First-principles data

gas-phase proton-transfer reaction PtF5I + HI → PtF4I2 + HF / PW6B95-D3(BJ)//ωB97X-D3(BJ) (remark: the same calculation in ωB97M-V missed its lab check on transition metals' reaction enthalpies; strong spin-orbit coupling is left out) / reaction enthalpy ΔH_r (298 K) -151.0 kJ mol⁻¹
gas-phase reaction between GeH4 and CF3 yielding GeH3 and CHF3 by abstraction / PW6B95-D3(BJ)//ωB97X-D3(BJ) / reaction enthalpy ΔH_r (298 K) -80.7 kJ mol⁻¹
gas-phase proton-transfer reaction TiCl2F2 + HF → TiClF3 + HCl / r²SCAN-D4//ωB97X-D3(BJ) (remark: the same calculation in ωB97M-V missed its lab check on transition metals' reaction enthalpies) / reaction enthalpy ΔH_r (298 K) -28.8 kJ mol⁻¹
metathesis reaction ScCl3 + BBr3 → ScBrCl2 + BBr2Cl in the gas phase / PW6B95-D3(BJ)//ωB97X-D3(BJ) (remark: not checked against measurements) / reaction enthalpy ΔH_r (298 K) -12.2 kJ mol⁻¹